Calculations on Ga substituting for Al in ZrNbAlC [P63mc] (1 in 8) with r2SCAN+SOC yield a density of states within about 0.4 eV of the Fermi level of 0.334 states/eV per atom.
Calculations on a sodium-for-germanium substitution (Na(Ge)) in MnGaGe [P4/nmm] (1 in every 8 substituted) with r²SCAN yield a density of states within about 0.4 eV of the Fermi level of 0.466 states/eV per atom, a spin polarisation near the Fermi level of -24.81 %, a net spin moment of the cell of 25.73 μB and a largest spin moment on one atom of 3.493 μB.
With r²SCAN, we obtain for A15 Nb3Ga [Pm-3n] a density of states within about 0.4 eV of the Fermi level of 1.204 states/eV per atom.
With optB88-vdW, we obtain for Sr2P [Fd-3m] a density of states within about 0.4 eV of the Fermi level of 0.420 states/eV per atom.
With DFT-LDA, we obtain for a chlorine-for-selenium substitution (Cl(Se)) in a sheet of ordered PdTeSe0.5S0.5 (1 in every 4 substituted) a density of states within about 0.4 eV of the Fermi level of 0.475 states/eV per atom.
With GGA-PBEsol, we obtain for a zinc-for-platinum substitution (Zn(Pt)) in RhPt3Al4 [R3] (1 in every 12 substituted) a density of states within about 0.4 eV of the Fermi level of 0.354 states/eV per atom.
Calculations on neutral antisite germanium on the aluminum sublattice (Ge(Al)) in Hf4AlGe7 [C2] (48-atom simulation cell) with r²SCAN yield a density of states within about 0.4 eV of the Fermi level of 0.206 states/eV per atom.
With r²SCAN, we obtain for ordered Sr0.5Ca0.5RuGe [P4mm] a density of states within about 0.4 eV of the Fermi level of 0.394 states/eV per atom.
With optPBE-vdW, we obtain for AgCu2GaS4 [Fmm2] a density of states within about 0.4 eV of the Fermi level of 0.595 states/eV per atom.
With HSE06+D3(BJ), we obtain for a tin-for-indium substitution (Sn(In)) in PtInF6 [C2/m] (1 in every 4 substituted) (remark: doubtful: it relaxed to a cell whose proportions differ from the given one's by over 8%) a density of states within about 0.4 eV of the Fermi level of 0.176 states/eV per atom.
With HSE12s, we obtain for CuCo3Al2 [P4/mmm] (remark: doubtful: the cell isn't fully relaxed) a density of states within about 0.4 eV of the Fermi level of 0.279 states/eV per atom, a spin polarisation near the Fermi level of -23.98 % and a largest spin moment on one atom of 1.916 μB.
With HSE, we obtain for La6Sc3Pd2Ir10Sb9 [C2] (middle pair) a density of states within about 0.4 eV of the Fermi level of 0.462 states/eV per atom.
With GGA-PBEsol, we obtain for a neutral Ga vacancy (site 1 of 5) in Y2PdGa7 [P4mm] (30-atom cell) a density of states within about 0.4 eV of the Fermi level of 0.339 states/eV per atom.
Calculations on the neutral platinum vacancy (V(Pt)) (site 6 of 7) in Pt11In5 [P2/m] (32-atom simulation cell) with HSE yield a density of states within about 0.4 eV of the Fermi level of 0.341 states/eV per atom.
With r²SCAN, we obtain for a manganese-for-platinum substitution (Mn(Pt)) in PtTe [P63/mmc] (1 in every 16 substituted) a density of states within about 0.4 eV of the Fermi level of 0.504 states/eV per atom, a spin polarisation near the Fermi level of 0.45 %, a net spin moment of the cell of 4.345 μB and a largest spin moment on one atom of 4.138 μB.
Calculations on NbAu3 [P4/mmm] with r²SCAN yield a density of states within about 0.4 eV of the Fermi level of 0.515 states/eV per atom.
Calculations on the neutral vanadium vacancy (Vac(V)) in V2Al [I4/mmm] (27-atom simulation cell) with vdW-DF-cx yield a density of states within about 0.4 eV of the Fermi level of 0.984 states/eV per atom.
Calculations on a neutral calcium self-interstitial (Ca(i)) in Ca4MgAg [P4/mmm] (24-atom simulation cell) with HSE yield a density of states within about 0.4 eV of the Fermi level of 0.690 states/eV per atom.
Calculations on IrPdNi2Si2 [P4mm] with HSEsol yield a density of states within about 0.4 eV of the Fermi level of 0.264 states/eV per atom.
Calculations on the neutral yttrium vacancy (V(Y)) (next to 4 Mg and 8 Y) in CaMgY2 [P4mm] (32-atom simulation cell) with r²SCAN yield a density of states within about 0.4 eV of the Fermi level of 1.287 states/eV per atom.
Calculations on Ti5Co6Cu [C2/m] with MS-PBEl yield a density of states within about 0.4 eV of the Fermi level of 0.861 states/eV per atom.
Calculations on S substituting for C in Hf2Ti2CN3 [P4/mmm] (1 in 4) with GGA-PBEsol yield a density of states within about 0.4 eV of the Fermi level of 0.380 states/eV per atom.
With r²SCAN, we obtain for LaPdSi [Fdd2] a density of states within about 0.4 eV of the Fermi level of 0.597 states/eV per atom.
With HSE, we obtain for Zr substituting for Pt (next to 3 Pt and 3 Te) in mitrofanovite Pt3Te4 [R-3m] (1 in 12) a density of states within about 0.4 eV of the Fermi level of 0.298 states/eV per atom.